First-principles data

Sc-doped wurtzite AlN with Sc on 25% of cation sites ((0001) film, 0% epitaxial strain, one Al₃₆Sc₁₂N₄₈ SQS supercell) was studied in LDA (remark: not checked against measurements), where its ε_11^S (static, ⊥ c) equals 9.39 and its static dielectric constant parallel to c at constant strain, ε_∥^S equals 12.58.
the aqueous [NiF₂(H₂O)₄] complex (octahedrally coordinated, triplet spin state) was studied in ωB97M-V/SMD//B3LYP-D4 with no outer waters, where its HOMO level equals -10.110 eV, its LUMO energy level (E_LUMO, potentially a diffuse state) equals 0.619 eV, its solvation energy ΔE_solv in implicit solvent equals -227.6 kJ/mol and its electric dipole moment equals 13.82 D.
gaseous WF6 (name: tungsten hexafluoride) was studied in ωB97M-V//ωB97X-D3(BJ), where its F(2p) character of the hole left by vertical ionisation equals 100 % and its rms radius of the hole orbital for vertical ionization equals 1.9 angstrom.
Within TASK, interstitial H near the a-Al₂O₃/a-InGaZnO₄ interface (0.4 Å from interface 2 in a-InGaZnO₄, bonded to 1 O for q = +1 and to 1 In for q = -1) (remark: one site in one model; shallow levels aren't counted) is found to have a lowest-formation-energy charge state across the whole amorphous InGaZnO₄ band gap of 1 e.
an isolated pair of neutral Sr and Re atoms (lowest electronic state found, head-on collision, by centre-of-mass energy) was studied in scalar-relativistic ωB97M-V (remark: not checked against measurements), where its r_min(E = 300 eV) equals 0.943 angstrom, its r_min(E = 1000 eV) equals 0.699 angstrom and its r_min(E = 3000 eV) equals 0.515 angstrom.
Within rev-vdW-DF2, CH₃CH on the Al-terminated (110) surface of Al₃Ti is found to have a shortest interfacial C–Al bond, adsorbate C to surface Al of 1.99 angstrom, a shortest interfacial C–Ti bond, adsorbate C to surface Ti of 2.59 angstrom, a shortest interfacial H–Ti bond, adsorbate H to surface Ti of 2.02 angstrom, a maximum C-H bond length within the adsorbate of 1.15 angstrom and a C–C bond length in the adsorbate of 1.54 angstrom.
the gas-phase reaction ZnMe(OEt) → ZnHMe + MeCHO was studied in transition-state theory on CCSD(T)//PBE0-D3(BJ) (remark: not checked against measurements), where its log10 k∞ (s⁻¹) at 200 °C equals -3.0, its log10 k∞ (s⁻¹) at 300 °C equals -0.1 and its log10 k∞ (s⁻¹) at 400 °C equals 1.9.
Within CCSD(T)//ωB97X-D3(BJ), the gas-phase dissociation PhOMe → Ph + OCH3 (parent molecule: anisole) (remark: not checked against measurements) is found to have a bond cleavage energy at 0 K of 4.33 eV.
the Mo/o-Hf₀.₅Zr₀.₅O₂/Mo stack in short circuit ((001)-oriented Pca2_1 film, (110)-oriented metal) (8 cation planes thick, ordered alloy, bcc Mo strained to fit the film, abrupt single-domain model, polarization counted from cubic fluorite, with Al in place of all the outermost cations and 1/2 O removed for each outermost cation at its top interface, polarized away from the top interface, planes counted from the interface that the polarization points away from) was studied in r²SCAN+rVV10 (remark: not checked against measurements), where its g(E_F) for cation layer 1 equals 0.013 per eV per cation, its g(E_F) for cation layer 2 equals 0.0051 per eV per cation, its g(E_F) for cation layer 3 equals 0.00039 per eV per cation, its g(E_F) for cation layer 4 equals 3.1e-05 per eV per cation, its g(E_F) for cation layer 5 equals 4.6e-05 per eV per cation and its g(E_F) for cation layer 6 equals 0.00060 per eV per cation.
A germanium–oxygen divacancy in argutite (GeO₂) (charge -1, spin 1/2, about Cs symmetry, nucleus: O with 2 Ge at 1.78 Å, 2.78 Å from the atom with the most spin, mean of 2 alike) was studied in PBEsol on HSE06 geometries (remark: the sign means little, as η is near 1), where its oxygen-17 quadrupole coupling constant (QCC) equals -5.96 MHz.
Within LAK on r²SCAN geometries, an In atom (bonded to 6 O at 2.14 to 2.37 Å) in amorphous multicomponent oxide with In, Ga and Zn cations in a mole ratio of 2:2:1 (sample 7, generated by quenching, no defect introduced) (remark: such values missed their lab check, which had only other elements; a learned potential made the glass) is found to have an indium-115 quadrupolar coupling C_Q of -131 MHz.
the gas-phase electron-impact dissociative ionization WO₂Br₂ + e⁻ → O⁺ + WOBr₂ + 2e⁻ was studied in CCSD(T)//ωB97X-D3(BJ) (remark: not checked against measurements; a large triples correction; a ground state's spin is unsure), where its thermochemical onset at 0 K equals 20.57 eV.
A Cl atom (bonded to 3 Mo of the surface; one of 3 alike) of reacted Si(nPr)Cl3 (split into C3H7Si (on Mo) and 3 × Cl (on Mo)) on bare Mo(110) (coverage 0.89 per nm²) was studied in r²SCAN ΔSCF on r²SCAN+rVV10 geometries (remark: its lab check passed, but had no case like this; other products may be lower), where its Cl 2p3/2 binding energy (referenced to the Fermi level, calibrated to one measured line) equals 199.26 eV.
the reaction SiHI3* → SiHI2* + I* on Si-terminated NbSi2(10-12) was studied in harmonic transition-state theory on r²SCAN+rVV10//rev-vdW-DF2 (remark: the same calculation in rev-vdW-DF2 missed its lab check on barriers; an adsorbate has partly split; the barrier may be too low, as DFT didn't follow the whole path), where its log10 of the forward rate coefficient in s⁻¹ at 200 °C equals 12.2, its log10 of the forward rate coefficient in s⁻¹ at 300 °C equals 12.3 and its log10 of the forward rate coefficient in s⁻¹ at 400 °C equals 12.3.
Within r²SCAN with semicore states, a Zn atom (bonded to 4 O at 1.92 to 2.22 Å) in amorphous multicomponent oxide with In, Ga and Zn cations in a mole ratio of 1:3:2 (sample 7, generated by quenching, no defect introduced) (remark: such values missed their lab check; a learned potential made the glass) is found to have a C_Q(⁶⁷Zn) of 37.8 MHz.
MoSi₂ (I4/mmm, #139) (C11b phase, under uniaxial tensile stress along [001]) was studied in r2SCAN (remark: past the first instability in r2SCAN), where its minimum acoustic wave modulus ρv_min² (10% strain in tension) equals 93.6 GPa and its minimum acoustic wave modulus ρv_min² (15% strain in tension) equals 43.0 GPa.